Simulation summary

According to r2SCAN meta-GGA, double perovskite Sr$_2$LaBiO$_6$ has a r2SCAN-calculated ε$_{inf}$ of 4.23.

At the r2SCAN meta-GGA level, SrAg$_2$SiSe$_4$ (I222, No. 23) shows a r2SCAN-calculated ε$_{inf}$ of 6.83.

At the r2SCAN meta-GGA level, Sr$_3$SmRhO$_6$ (R-3c, No. 167) shows a r2SCAN-calculated ε$_{inf}$ of 4.51.

According to r2SCAN meta-GGA, Na$_5$InS$_4$ (P2$_1$/m, No. 11) has a r2SCAN-calculated ε$_{inf}$ of 3.72.

At the r2SCAN meta-GGA level, HfGeSe$_3$ (Pnma, No. 62) shows a r2SCAN-calculated ε$_{inf}$ of 8.40.

According to r2SCAN meta-GGA, Mg$_2$ZnO$_3$ (P-3m1, No. 164) has a r2SCAN-calculated ε$_{inf}$ of 3.45.

According to r2SCAN meta-GGA, BaAg$_2$SnS$_4$ (I222, No. 23) has a r2SCAN-calculated ε$_{inf}$ of 6.14.

According to r2SCAN meta-GGA, chalcopyrite BeSnP$_2$ has a r2SCAN-calculated ε$_{inf}$ of 9.81.

According to r2SCAN meta-GGA, Cu$_2$AlBSe$_4$ (I-4, No. 82) has a r2SCAN-calculated ε$_{inf}$ of 7.83.

At the r2SCAN meta-GGA level, Bi4Se3S3 (Pmc21) shows a r2SCAN-calculated ε$_{inf}$ of 13.60.

According to r2SCAN meta-GGA, K$_2$ZrTe$_3$ (P2$_1$/c, No. 14) has a r2SCAN-calculated ε$_{inf}$ of 9.03.

At the r2SCAN meta-GGA level, Ga$_3$AlP$_4$ (I-42m, No. 121) shows a r2SCAN-calculated ε$_{inf}$ of 8.82.